First-principles data

With r²SCAN on HSE06 geometries, we obtain for Mg on Al's site next to a vacancy of O in α-Al2O3 (R-3c) (charge 0, spin 1/2, about C1 symmetry, nucleus: Al with 5 O at 1.84 to 1.96 Å, with the most spin) an aluminum-27 nuclear quadrupole coupling eQV_zz/h of 5.22 MHz and an integrated spin magnetization in the atom's Voronoi volume of 0.252 electrons.
Calculations on the complex formed by H at an interstitial site and a native N interstitial (H_i–N_i) in wurtzite AlN (charge +1, spin 1/2, about C1 symmetry, nucleus: Al with 4 N at 1.84 to 1.88 Å, 1.86 Å from the atom with the most spin) with DD-PBE0 on HSE06 geometries yield an aluminum-27 nuclear quadrupole coupling eQV_zz/h of 7.91 MHz and an integrated spin magnetization in the atom's Voronoi volume of -0.002 electrons.